DFT results

According to DFT (r2SCAN), CaTaS3 in Cmcm has a calculated band gap E_g of 0.00 eV.

At the hybrid DFT (HSE06) level, Cs3Sn2I9 in R3m shows a calculated band gap E_g of 0.00 eV.

At the r2SCANh level, Li2BeS2 in Fdd2 shows a calculated band gap E_g of 4.34 eV.

According to DFT (r2SCAN), LuB3C3 in Pm-3n has a calculated band gap E_g of 0.52 eV.

At the hybrid DFT (HSE06) level, TlNbO3 in Fd-3m shows a calculated band gap E_g of 1.07 eV.

According to HSEsol, Cs2NaGaAs2 in Ibam has a calculated band gap E_g of 1.73 eV.

At the DFT (r2SCAN) level, Be2MnO3 in Cc shows a calculated band gap E_g of 3.14 eV.

At the hybrid DFT (HSE06) level, KSrAs in P4/nmm shows a calculated band gap E_g of 1.54 eV.

At the r2SCAN+rVV10 level, Zn2GeSe4 in I-42m shows a calculated band gap E_g of 1.99 eV.

According to hybrid DFT (HSE06), LiScHfS3 in P3m1 has a calculated band gap E_g of 0.00 eV.

At the hybrid DFT (HSE06) level, KTiBr5 in R32 shows a calculated band gap E_g of 2.88 eV.

According to DFT (r2SCAN), NiCoTe2 in P-3m1 has a calculated band gap E_g of 0.00 eV.

According to hybrid DFT (HSE06), AgAl4BS8 in F-43m has a calculated band gap E_g of 0.80 eV.

According to DFT (PBE), K3LiSiS4 in C2 has a calculated band gap E_g of 2.86 eV.

At the r2SCAN+rVV10 level, ThMn2BiN in Cmcm shows a calculated band gap E_g of 0.00 eV.

According to DFT (PBE), MnCoSb2 in P-3m1 has a calculated band gap E_g of 0.00 eV.